Within r²SCAN, VNi2Al (space group P4/mmm) (-2% biaxial strain in the (001) plane) is found to have a lowest optical phonon at the zone centre (negative if imaginary) of 165.4 cm⁻¹.

CoPt3GeSi3 (space group Pm, #6) was studied in MACE-MPA-0 (machine-learned potential), where its lowest optical phonon at the zone centre (negative if imaginary) equals 51.53 cm⁻¹.

Within MACE-MPA-0 (machine-learned potential), Ir2CoAl4 (space group P4/mmm) is found to have a lowest optical phonon at the zone centre (negative if imaginary) of 96.26 cm⁻¹.

PbSiAs2 (space group I-42d, #122) was studied in vdW-DF-cx, where its lowest optical phonon at the zone centre (negative if imaginary) equals 43.89 cm⁻¹.

Bi3RuTi2O9 (space group P-3m1, #164) was studied in GGA-PBEsol, where its lowest optical phonon at the zone centre (negative if imaginary) equals -136.2 cm⁻¹.

Within r2SCAN+D3(BJ)-ATM, Cs3AsS4 (space group I-43m) is found to have a lowest optical phonon at the zone centre (negative if imaginary) of 36.39 cm⁻¹, a mean electronic relative permittivity of 3.414, a long-wavelength refractive index (mean over directions) of 1.848 and a birefringence (extraordinary less ordinary index) of 0.000.

SrYAuSe3 (space group Cmcm, #63) was studied in PET-OMAD-S (machine-learned potential), where its lowest optical phonon at the zone centre (negative if imaginary) equals 26.72 cm⁻¹.

Within GGA-PBEsol, Fe5WSi4 (space group P4/mmm, #123) is found to have a lowest optical phonon at the zone centre (negative if imaginary) of 80.04 cm⁻¹.

Within PET-OMat-S (machine-learned potential), Fe2SiGe (space group P21) is found to have a lowest optical phonon at the zone centre (negative if imaginary) of 149.2 cm⁻¹.

Within GGA-PBEsol, Mg3Ag2P2S (space group P4/mmm, #123) is found to have a lowest optical phonon at the zone centre (negative if imaginary) of 43.62 cm⁻¹.

Within EAM (force field), FeCoPtNi (space group Pmmm, #47) is found to have a lowest optical phonon at the zone centre (negative if imaginary) of 146.7 cm⁻¹.

C34H42N6NiS4 (space group P-1, #2) (under 0.5 GPa pressure) was studied in r2SCAN+D3(BJ), where its lowest optical phonon at the zone centre (negative if imaginary) equals 33.26 cm⁻¹.

Within MACE-MPA-0 (machine-learned potential), V6GaPt (space group Pm-3, #200) is found to have a lowest optical phonon at the zone centre (negative if imaginary) of 86.53 cm⁻¹.

Within PET-OMat-S (machine-learned potential), CrTa4NbC6 (space group P2/m, #10) is found to have a lowest optical phonon at the zone centre (negative if imaginary) of -49.00 cm⁻¹.

Sr2HfNiO6 (space group P4/mmm, #123) was studied in PET-OMat-S (machine-learned potential), where its lowest optical phonon at the zone centre (negative if imaginary) equals 81.13 cm⁻¹.

Ru2RhAl4 (space group R-3m, #166) was studied in PET-OMat-S (machine-learned potential), where its lowest optical phonon at the zone centre (negative if imaginary) equals 110.1 cm⁻¹.

Within PET-OMat-S (machine-learned potential), Na2Li2IrO4 (space group C2/m, #12) is found to have a lowest optical phonon at the zone centre (negative if imaginary) of 152.4 cm⁻¹.

Within CHGNet 0.3.0 (machine-learned potential), Si (space group C2/m, #12) is found to have a lowest optical phonon at the zone centre (negative if imaginary) of 124.7 cm⁻¹.

B2 RuGa (space group Pm-3m) (+1.5% biaxial strain in the (001) plane, other dimensions held) was studied in optB88-vdW, where its lowest optical phonon at the zone centre (negative if imaginary) equals 192.6 cm⁻¹.

Y2PbC (space group P63/mmc, #194) was studied in HSE, where its lowest optical phonon at the zone centre (negative if imaginary) equals 41.07 cm⁻¹.

Lu3O8 (space group P-62m, #189) was studied in SevenNet-0 (machine-learned potential), where its lowest optical phonon at the zone centre (negative if imaginary) equals -563.7 cm⁻¹.

Within BEEF-vdW, RuGeO4 (space group Cmmm, #65) is found to have a lowest optical phonon at the zone centre (negative if imaginary) of 148.8 cm⁻¹.

Sr2MnF6 (space group Cmce, #64) was studied in SevenNet-0 (machine-learned potential), where its lowest optical phonon at the zone centre (negative if imaginary) equals -86.09 cm⁻¹.

Fe3Pd (space group Pmmn, #59) was studied in PET-OMat-S (machine-learned potential), where its lowest optical phonon at the zone centre (negative if imaginary) equals 26.93 cm⁻¹.